HSE06 run on CaAuBiSe3 (P21/m), (010) surface, 6.0 Å film finished: CBM depth below vacuum = 2.93 eV
r²SCAN run on ordered AlP0.2Sb0.8(11-20) (R3m, No. 160), t_film = 6.4 Å finished: CBM depth below vacuum = 4.88 eV
HISS run on scandium selenide Sc2Se3 (P2_1/m, No. 11), (010) slab, t_film = 13.3 Å finished: CBM depth below vacuum = 4.10 eV
r²SCAN run on magnesium arsenide MgAs2, thin film exposing the (001) face, around 8 angstroms thick, outermost arsenic swapped out for antimony finished: CBM depth below vacuum = 3.29 eV
r2SCAN+D4 run on Mg3BN3(0001) (P6_3/m, No. 176), t_film = 4.5 Å finished: CBM depth below vacuum = 2.58 eV
r²SCAN run on Y2SSeH2 (P-3m1), (11-20) surface, 9.4 Å film finished: CBM depth below vacuum = 2.73 eV
HSE06 run on KTlS (P21/m), (100) surface, 16.7 Å film finished: CBM depth below vacuum = 1.59 eV
LDA run on Mo4S5Se2Te, neutral Se vacancy (site 2 of 2) in a sheet, 36-atom cell (remark: doubtful) finished: CBM depth below vacuum = 4.48 eV
GGA-PBEsol run on potassium barium cadmium telluride K2BaCd2Te4 (C2/m, No. 12), (010) slab, t_film = 9.2 Å finished: CBM depth below vacuum = 3.04 eV
HSE06 run on Li2GeF6(100) (P4_2/mnm, No. 136), t_film = 9.2 Å finished: CBM depth below vacuum = 3.83 eV
rev-vdW-DF2 run on gold aluminum sulfide AuAlS2 (C2/c, No. 15), (001) slab, t_film = 14.6 Å finished: CBM depth below vacuum = 4.30 eV
HSE06 run on BaAgBi (P-6m2), (11-20) surface, 4.9 Å film finished: CBM depth below vacuum = 2.65 eV
r²SCAN run on Sn2Pb3SeTe4(100) (I4/mmm, No. 139), t_film = 8.9 Å finished: CBM depth below vacuum = 3.89 eV
TASK run on KRbSb2S4(100) (C2, No. 5), t_film = 7.6 Å finished: CBM depth below vacuum = 1.49 eV
r²SCAN run on lithium vanadium selenide LiVSe2 (R3m, No. 160), (11-20) slab, t_film = 13.4 Å finished: CBM depth below vacuum = 4.33 eV
SCAN run on lithium strontium arsenide Li4SrAs2 (R-3m, No. 166), (11-20) slab, t_film = 6.6 Å finished: CBM depth below vacuum = 3.10 eV
GGA-PBEsol run on potassium sodium scandium fluoride K2NaScF6 (I4/m, No. 87), (100) slab, t_film = 11.9 Å finished: CBM depth below vacuum = 1.72 eV
r2SCAN+D3(BJ) run on indium bromide InBr3 (C2/m, No. 12), 2D slab, N = 2 layers finished: CBM depth below vacuum = 4.23 eV
r²SCAN run on ordered MgS0.2Se0.8(010) (Immm, No. 71), t_film = 5.4 Å finished: CBM depth below vacuum = 2.61 eV
r²SCAN run on zinc antimonide ZnSb2 (P2_1/c, No. 14), (001) slab, t_film = 8.6 Å finished: CBM depth below vacuum = 3.76 eV
SCAN+rVV10 run on HgGeSe(100) (P2_1/m, No. 11), t_film = 3.9 Å finished: CBM depth below vacuum = 3.98 eV
r²SCAN run on francium rubidium niobium telluride Fr2RbNbTe4 (I-42m, No. 121), (100) slab, t_film = 18.4 Å (remark: doubtful: the cells may differ in a second way, such as a distortion that only some of them made, so their differences needn't come from the stated change) finished: CBM depth below vacuum = 3.55 eV
HSE06 run on hexagonal Gd2O3(11-20), t_film = 5.6 Å finished: CBM depth below vacuum = 1.33 eV; vs measured: Gd2O3 (Ia-3): electron affinity = 2.5 eV
r2SCAN+D3(BJ) run on SnPt3S4Se4 (Cm), sheet, 1 layer (remark: doubtful) finished: CBM depth below vacuum = 4.76 eV
rev-vdW-DF2 run on SrHSBr(11-20) (P6_3mc, No. 186), t_film = 4.7 Å finished: CBM depth below vacuum = 2.88 eV
HSE06 run on HMnCl3 (P-1, No. 2), 2D slab, 1-layer-thick film (remark: not the ground state) finished: CBM depth below vacuum = 2.75 eV
GGA-PBEsol run on In6Ga2TeSe7, sheet (remark: doubtful) finished: CBM depth below vacuum = 4.20 eV
optB88-vdW run on TiHf2SiC4(11-20) (P3m1, No. 156), t_film = 5.1 Å finished: CBM depth below vacuum = 2.65 eV
HSE06 run on Tl2HSBr (P21/m), (100) surface, 6.0 Å film finished: CBM depth below vacuum = 2.42 eV
GGA-PBEsol run on TiHf3S5Se3, neutral Hf vacancy (site 2 of 3) in a sheet, supercell size: 36 atoms (remark: doubtful) finished: CBM depth below vacuum = 5.14 eV
r²SCAN run on Sc4N2Se3 (C2/m), (010) surface, 3.7 Å film finished: CBM depth below vacuum = 3.34 eV
LDA run on vanadium cadmium bromide V2CdBr6, neutral Br vacancy (next to 3 V) in a sheet, supercell size: 27 atoms (remark: not the ground state) finished: CBM depth below vacuum = 3.98 eV